Calculated properties

r²SCAN run on tetragonal copper bismuth selenide (Cu₃BiSe₄) [I4̄2m] finished: density of states N(E) averaged over approximately EF ± 0.4 eV = 0.572 states/eV per atom